Calculated properties

Task: estimate the HSE06 result for Ag2SiSe3 (space group P21/c).
Answer: closest atom–atom distance 2.242 Å

Task: estimate the HSE06 result for Ge substituting for Al in TaAl (space group I41/amd) (1 in 18).
Answer: energy of substitution 0.2 eV

Task: estimate the r2SCAN result for a neutral scandium vacancy in Sc3Ru2IrAl3 (space group No. 189) (simulation box of 27 atoms).
Answer: mean density of states in a window of roughly ±0.4 eV centred on E_F 0.556 states/eV per atom

Task: estimate the PBEsol result for Ca substituting for In in rock-salt InSe (space group Fm-3m) (1 in 16).
Answer: mean density of states in a window of roughly ±0.4 eV centred on E_F 0.417 states/eV per atom

Task: estimate the HSE06 result for MoSiGe (space group No. 65).
Answer: calculated E_g 0.0 eV

Q: What does r2SCAN give for a neutral oxygen vacancy in Sc6O (space group No. 162) (simulation box of 28 atoms)?
A: The average outward displacement of the defect's nearest neighbors is 0.075 Å and the maximum atomic displacement in the host lattice is 0.098 Å.

Q: What does LDA give for a Ta3Si(110) slab (space group No. 82) (thickness t = 14.4 Å)?
A: The E_vac − E_F is 4.1 eV.

Q: What does SCAN give for Ge3Se2S (space group No. 38)?
A: The mean density of states in a window of roughly ±0.4 eV centred on E_F is 0.089 states/eV per atom.